DFT-PBE predicts that an In dopant on a Sn site (In_Sn) (site 2 of 2) in AgCuNiSn (Pmm2) (12.5% In doping) has a unit-cell edge length a of 4.449 Å, a length of lattice vector b of 5.470 Å, a lattice constant c of 5.129 Å, an average distance from the dopant site to its 12 nearest neighbors of 2.826 Å and a lattice volume change on a per-atom basis of -0.067 %. DFT-PBE predicts that a 2D form of HfZrS4 (P2/m) (1L nanosheet) (remark: doubtful: it includes the strain energy of another functional's geometry) has a formation energy per atom of -1.58 eV per atom.